When Mn at an interstitial site in o-hafnium oxide (space group Pca21) (under the most favourable growth conditions for the dopant, Δμ_Mn = 0 eV relative to the elemental phase) is calculated with r2SCAN with HSE06 band edges (remark: a lower state may be missing; not checked against measurements), the defect formation energy ΔHD,q (q = +3, EF = EV) is -5.40 eV, the defect formation energy ΔHD,q (q = +2, EF = EV) is -2.85 eV, the defect formation energy ΔHD,q (q = +1, EF = EV) is 0.69 eV, the defect formation energy ΔHD,q (q = 0, EF = EV) is 4.98 eV, the defect formation energy ΔHD,q (q = -1, EF = EV) is 9.41 eV and the defect formation energy ΔHD,q (q = -2, EF = EV) is 14.74 eV.

We ran DFT-r2SCAN on an In atom (bonded to 4 O at 2.04 to 2.12 Å) (the lower in coupling of 2 such) in In2O3 (amorphous) (pristine, quenched model 7) (remark: such values missed their lab check, which had only other elements; a learned potential made the glass) and found that its ¹¹⁵In quadrupolar coupling constant C_Q is 160 MHz and its EFG asymmetry parameter η is 0.81.

We ran r2SCAN+rVV10 on a gain peak (mostly the umbrella of CH3 bonded to Si) in the infrared difference spectrum (after less before, reacting groups only, field normal to the surface, 20 cm-1 line width) of the step O-H* + SiMe3(NMe2) → O-SiMe3* + HNMe2 on (0001) surface of β-Si3N4 bearing 6.0 OH and 6.0 NH per square nanometer (1.5 nm² surface cell) (remark: such values missed their lab check in r2SCAN+rVV10; the product may have lower forms) and found that its ω_harm is 1283 cm-1.

When a P monovacancy paired with a substitutional N impurity at the P site in ZB indium phosphide (charge -1, C1 symmetry, local vibrational mode: the 2nd highest of 3) is calculated with PBEsol at r2SCAN's lattice, the ω_harm (64-site cell, 1 k-point) is 456 cm-1.

We ran rev-vdW-DF2//r2SCAN+rVV10 on SiH2(NHtBu)2 adsorbed on bare GaN(10-10) (non-dissociative adsorption, θ = 0.55 nm⁻²) (remark: not checked against measurements; partly dissociated, with a bond stretched by over 18%) and found that its energy of adsorption, negative when adsorption is favorable is -3.39 eV.

We ran ωB97M-V/C-PCM//B3LYP-D4 on the wet chemical oxidation of the In-P bond in InP (cluster model In(OH)2(H2O)-PH2) by aqueous H2O2 (etchant conc. 1 M, multistep oxidation, 0 extra explicit H2O) (remark: this method missed its lab check; the change with temperature is unreliable; B3LYP-D4 and ωB97M-V disagree, so the saddle may be misplaced; probably too high, as this functional overestimates saddles with a long O-O bond; the metal has fewer neighbors than in many solids, so may react far more easily than its film; the metal may hold too few waters; ωB97M-V's barriers on metals are below measured ones) and found that its log10 of the per-bond transition state theory rate in s⁻¹ at 80 °C in 1 M etchant is -6.4.

When a regular Si-Si bond near the interface of SiO2 on Si0.5Ge0.5(001) strained to Si (1.6 Å into the Si0.5Ge0.5 from interface 1, total charge 0, reaction: Si-Si + NH3 → Si-NH2 + H-Si) is calculated with HISS (remark: one path at one site in one model; the bonds that change differ from those named; an end point may not be fully relaxed; the start differs between HSE06 and r2SCAN; not checked against measurements), the Ea (forward) is 2.79 eV and the total-energy change from initial to final state is 0.89 eV.

When an O monovacancy paired with a substitutional La impurity at the Hf site in HZO (HfZrO4) (space group Pc) (polar orthorhombic phase, Hf and Zr in alternate (001) planes, charge +2, spin 1/2, on the O site with 2 Hf and 1 Zr at a mean 2.11 Å, about C1 symmetry, nucleus: O with 2 Hf at 2.05 to 2.12 Å and 1 Zr at 2.16 Å, 2.68 Å from the atom with the most spin) is calculated with DFT-HSE06 (remark: the defect's images may have set the spin's place), the smallest-magnitude principal value of the ¹⁷O hyperfine tensor is 0.47 MHz, the ¹⁷O HFC principal value Aii (second largest in magnitude) is 0.67 MHz, the ¹⁷O HFC principal value Aii (greatest in magnitude) is -21.1 MHz and the A_iso^core(¹⁷O) is 6.01 MHz.

We ran r2SCAN on HSE06 geometries on a substitutional W impurity at the Ga site in IGZO (InGaZnO4) (space group P2/m) (Ga and Zn ordered in rows, charge +2, spin 1/2, about Cs symmetry, nucleus: Ga with 5 O at 1.85 to 2.14 Å, 3.4 Å from the atom with the most spin, mean of 2 alike) (remark: sensitive to the k-mesh; the isotropic part lacks core polarization; in a test radical the isotropic part was over 25% off the all-electron value) and found that its isotropic hyperfine parameter a(⁶⁹Ga) is 30.2 MHz and its ⁶⁹Ga anisotropic hyperfine parameter b (A∥ = a + 2b) is 0.91 MHz.

When In on Si's site with added H near the interface of HfO2 on Si(001) (3.0 Å into the Si from interface 1, the upper (001) face of Si against HfO2) is calculated with DFT-r2SCAN (remark: one site in one model; its depth differs with its charge; not checked against measurements), the BE w.r.t. interstitial H at 7.9 Å into Si (BE > 0 if bound, EF = E_VBM of Si) is 1.81 eV, the E_bind w.r.t. interstitial H lying 7.9 Å into the Si (mid-gap Fermi energy in Si, positive for exothermic binding) is 2.03 eV and the energy cost of moving the bound H to an interstitial site 7.9 Å into the Si when the Fermi level lies at the Si conduction band minimum (CBM) is 1.65 eV.

We ran r2SCAN+rVV10 on Zr(NMe2)4 adsorbed on bare In0.5Ga0.5As(110) (non-dissociative adsorption, θ = 0.51 nm⁻²) (remark: the alloy is an ordered stand-in) and found that its shortest interfacial Zr-As bond, adsorbate Zr to substrate As is 2.88 angstrom, its shortest interfacial N-In bond, adsorbate N to substrate In is 2.33 angstrom, its shortest interfacial N-Ga bond, adsorbate N to substrate Ga is 2.06 angstrom, its maximum change in Zr–N bond length upon adsorption is 0.181 angstrom and its maximum change in C–N bond length upon adsorption is 0.025 angstrom.

We ran DFT-HSE06 on H interstitial close to the Si(001)/HfSiO4 interface (in a-HfSiO4 at a distance of 0.2 Å from interface 1, where the upper Si(001) surface meets HfSiO4, attached to 1 Si when q = +1 and 1 Si when q = -1) (remark: one site in one model; its rebonding leaves an atom further out short of a bond; not converged with the cell's size; its depth differs with its charge; this method missed its lab check) and found that its Hubbard U of the defect level, U_eff, with q = 0 as the middle charge state is -1.57 eV.

We ran r2SCAN+rVV10 with HSE06 band edges on a substitutional Mo impurity at the Mg site in MgZnSe2 (space group P-4m2) (chemically ordered alloy) and found that its zero-phonon line energy E_ZPL for capture of an electron by the defect with charge +2 is 1.74 eV, its dFC (electron capture, initial charge state +2) is 0.42 eV, its avg. phonon energy (e⁻ capture at q = +2) is 22 meV, its lower limit of the Huang-Rhys parameter for electron capture at q = +2 is 18.7, its classical electron capture barrier ΔEb (initial charge +2) is 1.04 eV and its free-to-bound emission linewidth at 300 K (electron capture in charge state +2) is 0.36 eV.

We ran r2SCAN+rVV10 on the ligand transfer F* + AlH(CH3)2 → H* + AlF(CH3)2, which hands H to a top Li atom (originally bonded to 5 F) on LiF(100) surface (1.18 nm² supercell) and found that its zero-point energy correction to the pre-reaction adsorption energy is 0.03 eV.

When the reactant complex of the gas-phase ligand exchange Pt(CH3)2(cod) + AlH(CH3)2 → PtH(CH3)(cod) + Al(CH3)3 (singlet; cod: 1,5-cyclooctadiene) is calculated with r2SCAN-D4//ωB97X-D3(BJ) (remark: not checked against measurements), the H_rel (298 K, separated reactants as zero) is -53.5 kJ mol⁻¹.

We ran transition-state theory on r2SCAN+rVV10 on the ligand transfer F* + GaCl3 → Cl* + GaFCl2, which hands Cl to a top In atom (originally bonded to 6 F) on InF3(01-12) (1.17 nm² cell) (remark: this method missed its lab check on barriers; a higher saddle may lie on the way; the products lie above the transition state) and found that its log10 of the first-order rate constant in s⁻¹ for reaction of the adsorbed reactant at 150 °C is 2.9, its log10 of the first-order rate constant in s⁻¹ for reaction of the adsorbed reactant at 250 °C is 4.6 and its log10 of the first-order rate constant in s⁻¹ for reaction of the adsorbed reactant at 350 °C is 5.8.